HSE06 hybrid DFT gives scheelite-type bismuth arsenate a calculated band gap of 4.40 eV. r²SCAN+U gives Er2NpO6 (P42/mnm, no. 136) (remark: 4f levels left out) a calculated band gap of 2.77 eV. r²SCAN+rVV10 predicts that CePd3Se4 (Pm-3n) has a calculated band gap of 0.00 eV. DD-r²SCANH with spin-orbit coupling gives AgIrS2 (P21/m) a calculated band gap of 1.63 eV. r2SCAN meta-GGA predicts that NaAu2Si (Pnma) has a calculated band gap of 0.00 eV. r²SCAN+rVV10 gives InZr2Te4 (P2/m) a calculated band gap of 0.00 eV. HSE06 hybrid DFT gives BiAlTeO6 (P312, no. 149) a calculated band gap of 3.88 eV. HSE06 hybrid DFT gives BaMg2O3 (Immm) a calculated band gap of 4.70 eV. GW (G0W0 from r²SCAN) gives ZnAlSbTe (R3m, no. 160) (start: r²SCAN) a calculated band gap of 2.28 eV. G0W0 from HSE06 with spin-orbit coupling gives kyawthuite (bismuth antimonate) (C2/c, no. 15) (start: HSE06) a calculated band gap of 4.83 eV. r2SCAN meta-GGA predicts that Y3W(PO4)4 (P1, no. 1) has a calculated band gap of 2.51 eV. r2SCAN meta-GGA gives NaNd(SO4)2 (P-1, no. 2) (remark: 4f levels left out) a calculated band gap of 6.31 eV. r2SCAN meta-GGA predicts that LaMgAl3O7 (Cmm2, no. 35) has a calculated band gap of 4.62 eV. HSE06 hybrid DFT predicts that BaCu3S3 (Cmcm, no. 63) has a calculated band gap of 0.00 eV. HSE06 hybrid DFT predicts that Sc2CuSe (Cmcm, no. 63) has a calculated band gap of 0.00 eV. G0W0 with spin-orbit coupling gives Mg3ZnSe4 (P-43m, no. 215) a calculated band gap of 3.92 eV. r2SCAN meta-GGA predicts that Sr3PtZn2 (Pnma, no. 62) has a calculated band gap of 0.00 eV. DD-r²SCANH with spin-orbit coupling predicts that ullmannite-type IrSbSe (P213, no. 198) has a calculated band gap of 1.70 eV. Experimentally, ZnO (P63mc) has a band gap of 3.37 eV (300 K). an optimally tuned hybrid with spin-orbit coupling gives zinc oxide (ZnO) a calculated band gap of 3.22 eV. HSE06 hybrid DFT predicts that BaPb3O4 (P-62c, no. 190) has a calculated band gap of 2.92 eV. r2SCAN meta-GGA gives Dy2FeN3 (Immm, no. 71) (remark: 4f levels left out) a calculated band gap of 0.84 eV. evGW0 gives Cd2SnGeP4 (I-4, no. 82) a calculated band gap of 1.49 eV. HSE06 hybrid DFT predicts that TbZn3P3 (P63/mmc, no. 194) (remark: 4f levels left out) has a calculated band gap of 0.71 eV. r2SCAN meta-GGA predicts that Rb2Zn5As4 (Cmcm, no. 63) has a calculated band gap of 0.56 eV.